Simulation summary

At the HSE06 level, Rh_i in 4H-carborundum [P6_3mc, No. 186] (4H polytype, charge 0, spin 1/2, about C1 symmetry, nucleus: Rh with 4 C at 1.96 to 2.21 Å and 6 Si at 2.14 to 2.57 Å, part of the defect, 1.96 Å from the atom with the most spin) shows a N↑ − N↓ in the atom's Voronoi cell of 0.264 electrons, a spin-up minus spin-down p occupation in the atom's PAW sphere of 0.007 electrons, a d-projected spin magnetization within the atom's PAW sphere of 0.253 electrons and a f component of the site's PAW-sphere spin magnetisation of 0.001 electrons.

According to HSE06, C on O's site next to Nb on Hf's site in monoclinic HfO2 [P21/c] (charge -2, spin 1/2, on the O site with 4 Hf at a mean 2.20 Å, about C1 symmetry, nucleus: Hf with 6 O at 2.08 to 2.29 Å and 1 C at 2.17 Å, 3.88 Å from the atom with the most spin) has a N↑ − N↓ in the atom's Voronoi cell of 0.014 electrons and a d-projected spin magnetization within the atom's PAW sphere of 0.013 electrons.